| Formula | Space group | System | Functional | Remark | Result | expt. |
|---|---|---|---|---|---|---|
| θ-Al$_2$O$_3$ | - | substitutional Mg on the Al site (Mg$_{\mathrm{Al}}$), Al site, CN = 6 (O), d$_{avg}$ = 1.93 Å, M = 1 μB (q = 0), 0 μB (q = -1) | HSE06 hybrid DFT | - | (0/-1) thermodynamic transition level above the valence band edge 0.58 eV; (0/-1) thermodynamic transition level below the conduction band edge 6.00 eV | Al2O3 (phase not stated): defect level above the valence band 0.7 eV (for Mg, acceptor on Al site, hole release energy); Al2O3 (sapphire, R-3c): defect level above the valence band 0.7 eV (single crystal, for Mg, 220 to 300 K, acceptor, thermal energy to free trapped hole, compensated crystals after UV excitation, thermal recombination kinetics) |
| 4H-SiC | P63mc | Be on Si's site next to Be on Si's site, in its lowest form at each charge | DD-r²SCAN | not checked against measurements | (0/-1) thermodynamic transition level above the valence band edge 0.46 eV; pressure coefficient of the energy separation from the VBM up to the (0/-1) level 2 meV/GPa; pressure coefficient of E$_C$ − ε(0/-1) 1 meV/GPa | - |
| MgZnSe2 | P-4m2 | Ti on Mg's site, an ordered alloy | G0W0 from r²SCAN + r²SCAN+rVV10 relaxation energies | less sure for a partly filled d or f shell; the host's gap may be too narrow; not converged with the cell's size; not checked against measurements | (+2/+1) thermodynamic transition level above the valence band edge 1.22 eV | - |
| AlN | - | N vacancy adjacent to substitutional Hf on the Al site (V$_{\mathrm{N}}$–Hf$_{\mathrm{Al}}$), net magnetization 1 μB (q = -1), 0 μB (q = -2) | DD-r²SCAN | - | (-1/-2) thermodynamic transition level above the valence band edge 5.47 eV; (-1/-2) thermodynamic transition level below the conduction band edge 1.18 eV | - |
| luzonite-type Ga$_{0.75}$Al$_{0.25}$As | - | substitutional Ta on the Ga site (Ta$_{\mathrm{Ga}}$), ordered phase of the alloy | G0W0 from r²SCAN + r²SCAN relaxation energies | spin-orbit coupling matters here, and is left out; less sure for a partly filled d or f shell; a charge may not be stable; not converged with the cell's size; not checked against measurements | (+2/+1) thermodynamic transition level above the valence band edge 0.42 eV | - |
| monoclinic HfO$_2$ | - | native O interstitial adjacent to substitutional Nb on the Hf site (O$_{\mathrm{i}}$–Nb$_{\mathrm{Hf}}$), most stable geometry for each charge state | DD-r²SCAN | not checked against measurements | (-1/-2) thermodynamic transition level above the valence band edge 4.64 eV; pressure coefficient of the energy separation from the VBM up to the (-1/-2) level 27 meV/GPa; pressure coefficient of E$_C$ − ε(-1/-2) -19 meV/GPa | - |
| GaN | - | substitutional F on the N site adjacent to substitutional Be on the Ga site (F$_{\mathrm{N}}$–Be$_{\mathrm{Ga}}$), most stable geometry for each charge state | r2SCAN meta-GGA | one charge would lose its carrier to a band; not checked against measurements | (+1/-1) thermodynamic transition level above the valence band edge 2.48 eV; pressure coefficient of the energy separation from the VBM up to the (+1/-1) level -3 meV/GPa; pressure coefficient of E$_C$ − ε(+1/-1) 39 meV/GPa | - |
| ZrO2 | P42/nmc | Ca on Zr's site | DD-RSH-CAM | - | (0/-2) thermodynamic transition level above the valence band edge 2.29 eV | - |
| ZnTe | - | zinc divacancy (V$_{\mathrm{Zn}}$–V$_{\mathrm{Zn}}$), most stable geometry for each charge state | HSE06 hybrid DFT | the pair may not be bound; not checked against measurements | (-3/-4) thermodynamic transition level above the valence band edge 1.74 eV | - |
| W on Se's site in free-standing monolayer 2H-MoSe2 | - | - | HSE06 hybrid DFT | such values missed their lab check | (0/-1) thermodynamic transition level above the valence band edge 1.45 eV; (0/-1) thermodynamic transition level below the conduction band edge 0.53 eV; (0/-1) charge transition level relative to the vacuum level -4.28 eV | - |
| InP | - | P vacancy adjacent to substitutional N on the P site (V$_{\mathrm{P}}$–N$_{\mathrm{P}}$), most stable geometry for each charge state | HSE06 hybrid DFT | - | (+1/-1) thermodynamic transition level above the valence band edge 1.00 eV; pressure coefficient of the energy separation from the VBM up to the (+1/-1) level -50 meV/GPa; pressure coefficient of E$_C$ − ε(+1/-1) 139 meV/GPa | - |
| zinc-blende GaP | F-43m | vanadium (V, which isn't a vacancy) on Ga's site, net spin 2 μB at charge 0 and 3 μB at charge -1 | HSE06 hybrid DFT | - | (0/-1) thermodynamic transition level above the valence band edge 1.60 eV; (0/-1) thermodynamic transition level below the conduction band edge 0.65 eV | - |
| rutile GeO$_2$ | P4$_2$/mnm, #136 | substitutional Fe on the Ge site (Fe$_{\mathrm{Ge}}$), net magnetization 3 μB (q = +1), 2 μB (q = 0) | HSE06 hybrid DFT | - | (+1/0) thermodynamic transition level above the valence band edge 0.20 eV; (+1/0) thermodynamic transition level below the conduction band edge 3.58 eV | - |
| bixbyite In$_2$O$_3$ | - | substitutional Zn on the In site adjacent to substitutional Zn on the In site (Zn$_{\mathrm{In}}$–Zn$_{\mathrm{In}}$), most stable geometry for each charge state | DD-r²SCAN | the pair may not be bound; its two charges lie on unlike sites or axes; not checked against measurements | (0/-2) thermodynamic transition level above the valence band edge 2.10 eV; pressure coefficient of the energy separation from the VBM up to the (0/-2) level 3 meV/GPa; pressure coefficient of E$_C$ − ε(0/-2) 33 meV/GPa | - |
| α-Bi$_2$Te$_3$ | - | interstitial Ta atom (Ta$_{\mathrm{i}}$) | HSE06 hybrid DFT | a lower state may be missing; spin-orbit coupling matters here, and is left out; less sure for a partly filled d or f shell; a charge may not be stable; this method missed its lab check | (+4/+3) thermodynamic transition level above the valence band edge 0.30 eV; (+4/+3) thermodynamic transition level below the conduction band edge 0.56 eV; (+3/+2) thermodynamic transition level above the valence band edge 0.64 eV; (+3/+2) thermodynamic transition level below the conduction band edge 0.22 eV; (+2/+1) thermodynamic transition level above the valence band edge 0.82 eV; (+2/+1) thermodynamic transition level below the conduction band edge 0.05 eV | - |
| freestanding 1T-SnSe$_2$ monolayer with one Pd adatom | - | - | r²SCAN+rVV10 + spin-orbit coupling | depends on the cell's size; the adatom has sunk in, nearly as a split interstitial; such values missed their lab check | (+2/+1) thermodynamic transition level above the valence band edge -0.55 eV; (+2/+1) thermodynamic transition level below the conduction band edge 1.63 eV; (+2/+1) charge transition level relative to the vacuum level -6.85 eV | - |
| beta-Si$_3$N$_4$ | - | interstitial H atom adjacent to the Si vacancy (H$_{\mathrm{i}}$–V$_{\mathrm{Si}}$), net magnetization 1 μB (q = -2), 0 μB (q = -3) | r2SCAN meta-GGA | one charge is never the lowest (negative U); this method missed its lab check | (-2/-3) thermodynamic transition level above the valence band edge 1.82 eV; (-2/-3) thermodynamic transition level below the conduction band edge 3.17 eV | - |
| ordered Hf$_{0.5}$Zr$_{0.5}$O$_2$ | P2$_1$, #4 | substitutional Ba on the Zr site (Ba$_{\mathrm{Zr}}$), ordered phase of the alloy | HSE06 hybrid DFT | the host's gap may be too narrow | (0/-2) thermodynamic transition level above the valence band edge 1.58 eV; (0/-2) thermodynamic transition level below the conduction band edge 4.16 eV | - |
| tetragonal SrTiO$_3$ | - | substitutional Hg on the Ti site (Hg$_{\mathrm{Ti}}$), total spin moment of 1 μB in the +1 charge state and 0 μB in the 0 charge state, with a metastable structure in the +1 charge state | DD-r²SCAN | one charge is never the lowest (negative U); depends on the cell's size; may include a distortion of the host itself | (+1/0) thermodynamic transition level above the valence band edge 1.29 eV; (+1/0) thermodynamic transition level below the conduction band edge 2.46 eV | - |
| cubic ordered Mg$_{0.25}$Zn$_{0.75}$Se | P$\bar{4}$3m, #215 | substitutional C on the Mg site (C$_{\mathrm{Mg}}$), ordered phase of the alloy | r²SCAN with HSE06 band edges | the host's gap may be too narrow | (+2/+1) thermodynamic transition level above the valence band edge 0.91 eV; (+2/+1) thermodynamic transition level below the conduction band edge 1.73 eV | - |
| quartz (SiO$_2$) | P3$_2$21, #154 | interstitial Na atom adjacent to substitutional Hf on the Si site (Na$_{\mathrm{i}}$–Hf$_{\mathrm{Si}}$), net magnetization 1 μB (q = 0), 0 μB (q = -1) | HISS | one charge is never the lowest (negative U); this method missed its lab check | (0/-1) thermodynamic transition level above the valence band edge 6.73 eV; (0/-1) thermodynamic transition level below the conduction band edge 2.24 eV | - |
| rutile MgF2 | P42/mnm | interstitial Ni | G0W0 from r²SCAN + r²SCAN relaxation energies | a lower state may be missing; less sure for a partly filled d or f shell; the host's gap may be too narrow; not converged with the cell's size; not checked against measurements | (+1/0) thermodynamic transition level above the valence band edge 9.41 eV; (0/-1) thermodynamic transition level above the valence band edge 11.32 eV | - |
| BN | F-43m | Zn on B's site, net spin 2 μB at charge +1 and 1 μB at charge 0 | HISS | this method missed its lab check | (+1/0) thermodynamic transition level above the valence band edge 0.25 eV; (+1/0) thermodynamic transition level below the conduction band edge 6.40 eV | - |
| molybdenum interstitial in amorphous Ta$_3$N$_5$ | - | energetically preferred site of each cell, arithmetic mean over cells | DD-PBE0 on r²SCAN geometries | not checked against measurements; a learned potential made the glass | (+6/+4) thermodynamic transition level above the valence band edge 1.31 eV; (+4/+2) thermodynamic transition level above the valence band edge 1.49 eV | - |
| Si | - | Zn on a lattice site adjacent to Se on a lattice site (Zn$_{\mathrm{Si}}$–Se$_{\mathrm{Si}}$), net magnetization 1 μB (q = +1), 0 μB (q = 0) | HISS | this method missed its lab check | (+1/0) thermodynamic transition level above the valence band edge 0.14 eV; (+1/0) thermodynamic transition level below the conduction band edge 1.27 eV | - |
| W-site Nb next to a S-site P in an unsupported 2H-WS$_2$ monolayer | - | - | dielectric-dependent range-separated hybrid r²SCAN | depends on the cell's size; a charge is only barely stable; such values missed their lab check | (+1/0) thermodynamic transition level above the valence band edge 0.12 eV; (+1/0) thermodynamic transition level below the conduction band edge 2.81 eV; (+1/0) charge transition level relative to the vacuum level -6.32 eV | - |
| cubic ordered Ga$_{0.75}$Al$_{0.25}$P | P$\bar{4}$3m, #215 | substitutional Ti on the Ga site (Ti$_{\mathrm{Ga}}$), ordered phase of the alloy | HSE06 hybrid DFT | less sure for a partly filled d or f shell; this method missed its lab check | (+1/0) thermodynamic transition level above the valence band edge 0.65 eV; (+1/0) thermodynamic transition level below the conduction band edge 1.63 eV; (0/-1) thermodynamic transition level above the valence band edge 1.72 eV; (0/-1) thermodynamic transition level below the conduction band edge 0.56 eV | - |
| single Sn interstitial in a-C:H with 36% H content | - | energetically preferred site of each cell, arithmetic mean over cells | PBEsol on r²SCAN geometries | not checked against measurements; the glass is a bond-switching model; charge or spin leaves the guest in some cells; inside a band | (+2/+1) thermodynamic transition level above the valence band edge -1.14 eV; (+1/0) thermodynamic transition level above the valence band edge -0.12 eV | - |
| cubic ordered Mg$_{0.75}$Cd$_{0.25}$Te | P$\bar{4}$3m, #215 | substitutional Fe on the Cd site (Fe$_{\mathrm{Cd}}$), ordered phase of the alloy | r²SCAN+rVV10 with HSE06 band edges | spin-orbit coupling matters here, and is left out; less sure for a partly filled d or f shell; the host's gap may be too narrow; this method missed its lab check | (+1/0) thermodynamic transition level above the valence band edge 0.77 eV; (+1/0) thermodynamic transition level below the conduction band edge 1.98 eV; (0/-1) thermodynamic transition level above the valence band edge 2.41 eV; (0/-1) thermodynamic transition level below the conduction band edge 0.35 eV | - |
| zinc-blende SiGe | F-43m | Sb on Si's site next to a vacancy of Si, an ordered alloy, net spin 2 μB at charge -1 and 1 μB at charge -2 | HSE06 hybrid DFT | the same atoms are lower as another defect; the spin is unsure; it has rearranged away from the named sites | (-1/-2) thermodynamic transition level above the valence band edge 0.43 eV; (-1/-2) thermodynamic transition level below the conduction band edge 0.66 eV | - |
| silver interstitial in amorphous Si$_4$O$_5$N$_2$ | - | energetically preferred site of each cell, arithmetic mean over cells | r2SCAN meta-GGA | not checked against measurements; a learned potential made the glass; charge or spin leaves the guest in some cells | (+1/0) thermodynamic transition level above the valence band edge 2.25 eV; (0/-1) thermodynamic transition level above the valence band edge 2.83 eV | - |
| rhombohedral Bi2Se3 | R-3m | P on Bi's site | HSE06 hybrid DFT | spin-orbit coupling matters here, and is left out; a charge may not be stable; this method missed its lab check | (+2/0) thermodynamic transition level above the valence band edge 0.08 eV; (+2/0) thermodynamic transition level below the conduction band edge 0.76 eV | - |